DFT results

Al0.75Sc0.25N (wurtzite), O content 6.25% of anion sites, compensating cation vacancies 2.08% of cation sites, stress-free, one quasi-random Al35Sc12N45O3 cell, single domain by DFT-r2SCAN (remark: not checked against measurements) -> elastic constant C11 316 GPa, elastic constant C12 142 GPa, elastic constant C13 118 GPa, elastic constant C33 253 GPa, elastic constant C44 101 GPa
wurtzite-structure AlN with 50% of its cation sites occupied by Sc, (0001) film at +1% biaxial strain, one quasi-random Al24Sc24N48 cell, single domain by DFT-r2SCAN (remark: not checked against measurements) -> elastic constant C11 281 GPa, elastic constant C12 160 GPa, elastic constant C13 136 GPa, elastic constant C33 119 GPa, elastic constant C44 123 GPa
wurtzite AlN with In on 25% of the cation sites, with the dopants filling adjacent basal planes in turn, stress-free, Al36In12N48 cell, single domain by r²SCAN+rVV10 (remark: not checked against measurements) -> elastic constant C11 331 GPa, elastic constant C12 122 GPa, elastic constant C13 104 GPa, elastic constant C33 374 GPa, elastic constant C44 83 GPa
Pca2₁ Hf0.5Zr0.5O2 with Ga on 6.25% and Ta on 6.25% of the cation sites, stress-free, one quasi-random Hf14Zr14Ga2Ta2O64 cell, single domain, axis 1 the long one and 3 along the polarization as counted from fluorite by DFT-HSE06 (remark: not checked against measurements) -> elastic constant C11 296 GPa, elastic constant C22 394 GPa, elastic constant C33 398 GPa, elastic constant C23 128 GPa, elastic constant C13 79 GPa, elastic constant C12 111 GPa
polar orthorhombic (Pca21) HfO2 with Si on 6.25% of the cation sites and uncompensated vacancies on 3.12% of the O sites, stress-free, one quasi-random Hf30Si2O62 cell, single domain, axis 1 the long one and 3 along the polarization as counted from fluorite by DFT-HSE06 (remark: not checked against measurements) -> elastic constant C11 333 GPa, elastic constant C22 394 GPa, elastic constant C33 380 GPa, elastic constant C23 134 GPa, elastic constant C13 93 GPa, elastic constant C12 135 GPa
wurtzite-structure AlN with an overall cation-site Sc fraction of 16.7% and the dopants placed only in every other basal plane, stress-free, Al40Sc8N48 cell, single domain by DFT (LDA) -> elastic constant C11 346 GPa, elastic constant C12 147 GPa, elastic constant C13 129 GPa, elastic constant C33 284 GPa, elastic constant C44 102 GPa
wurtzite AlN with Ca on 8.33% of the cation sites and Ti on 8.33% of the cation sites, (0001) film at +2% biaxial strain, one quasi-random Al40Ca4Ti4N48 cell, single domain by DFT-r2SCAN (remark: not checked against measurements) -> elastic constant C11 310 GPa, elastic constant C12 115 GPa, elastic constant C13 111 GPa, elastic constant C33 249 GPa, elastic constant C44 112 GPa
wurtzite AlN in which Ca replaces 4.17% of the cations and O replaces 4.17% of the anions, stress-free, one quasi-random Al46Ca2N46O2 cell, single domain by DFT-PBEsol (remark: not checked against measurements) -> elastic constant C11 352 GPa, elastic constant C12 136 GPa, elastic constant C13 109 GPa, elastic constant C33 319 GPa, elastic constant C44 103 GPa
wz-GaN:Mg,Hf with 25% Mg and 25% Hf as percentages of all cation sites, stress-free, one quasi-random Ga24Mg12Hf12N48 cell, single domain by DFT-PBEsol (remark: not checked against measurements) -> elastic constant C11 245 GPa, elastic constant C12 123 GPa, elastic constant C13 110 GPa, elastic constant C33 163 GPa, elastic constant C44 71 GPa
polar Pca2₁ phase of ZrO2 with 6.25 cat.% Ge, (001) film at +1% biaxial strain, one quasi-random Zr30Ge2O64 cell, single domain, axis 1 the long one and 3 along the polarization as counted from fluorite by r²SCAN+rVV10 (remark: not checked against measurements) -> elastic constant C11 263 GPa, elastic constant C22 362 GPa, elastic constant C33 364 GPa, elastic constant C23 126 GPa, elastic constant C13 83 GPa, elastic constant C12 95 GPa
wurtzite GaN with Hf on 18.8% of the cation sites and compensating vacancies on 6.25% of the cation sites, stress-free, one quasi-random Ga36Hf9N48 cell, single domain by DFT (LDA) (remark: not checked against measurements) -> elastic constant C11 281 GPa, elastic constant C12 129 GPa, elastic constant C13 110 GPa, elastic constant C33 205 GPa, elastic constant C44 73 GPa
wurtzite-structure GaN with 8.33% of its cation sites occupied by La, (0001) film at -3% biaxial strain, one quasi-random Ga44La4N48 cell, single domain by DFT (LDA) (remark: not checked against measurements) -> elastic constant C11 337 GPa, elastic constant C12 172 GPa, elastic constant C13 127 GPa, elastic constant C33 384 GPa, elastic constant C44 70 GPa